Simulation summary

* Al2At3 in I41/amd: DFT-HSE06 theoretical bandgap energy 0.00 eV
* WIr4Al3 in P4/mmm: HSE12+SOC DOS within ~0.2 eV of EF 0.114 states/eV per atom
* Ag2O3 in Fdd2: DD-RSH-CAM+SOC theoretical minimum direct band gap 2.469 eV
* Ge3Si2C in I-4m2: PET-OMAD-S (machine-learned potential) elastic constant C44 68.14 GPa, Poisson's ratio (Hill) 0.262, HV (empirical estimate) 8.312 GPa, longitudinal sound speed in the polycrystalline material 6.205 km s⁻¹, S-wave velocity of the polycrystalline material 3.523 km s⁻¹, θD^el 446.2 K
* BaSb in P-6m2: PET-OMAD-S (machine-learned potential) volume per atom 41.4 Å^3/atom
* W4CuAl5 in P4/mmm: TPSS DOS within ~0.2 eV of EF 0.597 states/eV per atom
* TaCo2B2 in I4/mmm, -0.75% biaxial strain parallel to (110): DFT-HSE06 DOS within ~0.2 eV of EF 0.322 states/eV per atom, E_strained − E_unstrained 2.462 meV atom⁻¹, direction-averaged in-plane stress σip (positive for tension) -5.728 GPa
* YTiB4 in P6/mmm: DFT-HSE06 DOS within ~0.2 eV of EF 0.206 states/eV per atom, Hill-averaged shear modulus GH 227.6 GPa, modulus of elasticity (Hill average) 504.2 GPa, elastic constant C11 551.2 GPa, elastic constant C12 33.70 GPa, elastic constant C13 81.63 GPa
* VMoSe2Te2 in P-6m2: DFT-HSE06 (remark: doubtful) theoretical bandgap energy 0.45 eV
* Rb2K2SeS in Pmn21: DFT-PBEsol lowest zone-center optical phonon frequency (negative if imaginary) 45.61 cm-1, mean high-frequency relative permittivity 3.705, n∞ (orientational average) 1.925
* B5N4As in I-4: RS-DDH theoretical bandgap energy 4.39 eV
* PbSnSSe in Cm: DFT-PBEsol S-wave velocity of the polycrystalline material 1.617 km s⁻¹, θD^el 181.9 K